First-principles data

According to MACE-MPA-0 (machine-learned potential), a neutral tellurium vacancy (V(Te)) (next to 6 Y) in trigonal CaY2Te3 (space group P-3m1) (supercell size: 24 atoms, reference: pure elements) has an E_form of 3.4 eV.

At the DFT-PBEsol level, a neutral oxygen interstitial (O(i)) in hexagonal AuRhO2 (space group P63/mmc) (supercell size: 32 atoms, reference: pure elements) shows an E_form of 1.0 eV.

At the DFT-r2SCAN level, a neutral copper antisite on the gold site (Cu(Au)) (next to 3 Au) in orthorhombic La2Au3Cu (space group Pmm2) (supercell size: 24 atoms, reference: pure elements) shows an E_form of 1.0 eV.

According to N12, a neutral aluminum antisite on the manganese site (Al(Mn)) in cubic MnCoPtAl (space group F-43m) (supercell size: 32 atoms, reference: pure elements) (remark: doubtful: it includes the strain energy of another functional's geometry) has an E_form of -1.1 eV.

According to r2SCAN+SOC, a neutral rhodium antisite on the zinc site (Rh(Zn)) in cubic ScRhZn4 (space group F-43m) (supercell size: 24 atoms, reference: pure elements) has an E_form of 0.6 eV.

According to PBEsol+D3(BJ), a neutral gallium vacancy (V(Ga)) (next to 4 Al and 8 Ga) in tetragonal Ga6AlSn (space group P4/mmm) (supercell size: 32 atoms, reference: pure elements) (remark: doubtful: it includes the strain energy of another functional's geometry) has an E_form of 0.6 eV.

According to DFT (LDA), the neutral oxygen interstitial (O(i)) in trigonal ordered Mg0.5Cd0.25Zn0.25Se (space group P3m1) (supercell size: 32 atoms, reference: pure elements) (remark: doubtful: it includes the strain energy of another functional's geometry) has an E_form of -1.0 eV.

According to DFT-PBEsol, a neutral scandium vacancy (V(Sc)) (18-fold site) in hexagonal Sc2Ni12P7 (space group P-6) (supercell size: 42 atoms, reference: pure elements) has an E_form of 3.8 eV.

According to DFT (LDA), the neutral oxygen interstitial (O(i)) in tetragonal Ti8GaC4 (space group I4/m) (supercell size: 26 atoms, reference: pure elements) (remark: doubtful: it includes the strain energy of another functional's geometry) has an E_form of -4.9 eV.

According to MS0, a neutral zirconium vacancy (V(Zr)) (16-fold site) in orthorhombic ZrIrAs (space group Imm2) (supercell size: 24 atoms, reference: pure elements) (remark: doubtful: it includes the strain energy of another functional's geometry) has an E_form of 4.4 eV.

According to DFT-PBEsol, a neutral Rh vacancy (site 3 of 4) in Ru2Rh9Pt (space group P4/mmm) (48-atom cell, from the pure elements) has an E_form of 2.3 eV.

At the r2SCAN+rVV10 level, a neutral Sc-on-Ni antisite in ScNiAlO4 (space group Imma) (28-atom cell, from the pure elements) (remark: not the ground state; doubtful: it includes the strain energy of another functional's geometry) shows an E_form of -4.2 eV.

At the PET-OMat-S (machine-learned potential) level, a neutral silicon vacancy (V(Si)) (5-fold site) in tetragonal La2Ir4GaSi3 (space group P-4m2) (supercell size: 30 atoms, reference: pure elements) shows an E_form of 3.3 eV.

According to DFT (LDA), a neutral cadmium vacancy (V(Cd)) (site 3 of 3) in rhombohedral MgCd5Te6 (space group R3) (supercell size: 24 atoms, reference: pure elements) (remark: doubtful: it includes the strain energy of another functional's geometry) has an E_form of 2.9 eV.

At the DFT-PBEsol level, a neutral silicon antisite on the zirconium site (Si(Zr)) in orthorhombic ZrTi2SiO8 (space group Cmmm) (supercell size: 48 atoms, reference: pure elements) shows an E_form of 2.5 eV.

According to PET-OMAD-S (machine-learned potential), a neutral platinum antisite on the copper site (Pt(Cu)) in tetragonal Mg4PtCu (space group I422) (supercell size: 48 atoms, reference: pure elements) has an E_form of -1.5 eV.

According to DFT-PBEsol, a neutral tellurium vacancy (V(Te)) (site 2 of 5) in monoclinic ordered Mg0.2Hg0.8Te (space group Cm) (supercell size: 30 atoms, reference: pure elements) has an E_form of 1.4 eV.

According to DFT-PBEsol, a neutral arsenic vacancy (V(As)) (4-fold site) in trigonal Ca3Cu2Mn2As4 (space group P-3m1) (supercell size: 33 atoms, reference: pure elements) has an E_form of 3.6 eV.

At the r2SCAN+D4 level, a neutral selenium vacancy (V(Se)) (site 3 of 4) in orthorhombic ordered Cd0.2Hg0.8S0.2Se0.8 (space group Imm2) (supercell size: 30 atoms, reference: pure elements) shows an E_form of 2.0 eV.

According to DFT-r2SCAN, a neutral palladium antisite on the niobium site (Pd(Nb)) in tetragonal Nb2Pd9Bi (space group P4/mmm) (supercell size: 24 atoms, reference: pure elements) has an E_form of 0.5 eV.

According to mBEEF, a neutral lead antisite on the tellurium site (Pb(Te)) (site 1 of 2) in orthorhombic Pb3CdSeTe3 (space group Pmmm) (supercell size: 32 atoms, reference: pure elements) (remark: doubtful: it includes the strain energy of another functional's geometry) has an E_form of 1.7 eV.

According to DFT-PBEsol, a neutral Ga interstitial in YPdGa2Al4 (space group P4/mmm) (32-atom cell, from the pure elements) has an E_form of 1.9 eV.

According to TM, a neutral oxygen interstitial (O(i)) in trigonal BaIrRhO6 (space group P312) (supercell size: 27 atoms, reference: pure elements) (remark: doubtful: it includes the strain energy of another functional's geometry) has an E_form of 0.7 eV.

According to DFT-PBEsol, a neutral calcium antisite on the silver site (Ca(Ag)) in cubic CaAgZn4 (space group F-43m) (supercell size: 24 atoms, reference: pure elements) (remark: doubtful) has an E_form of -0.3 eV.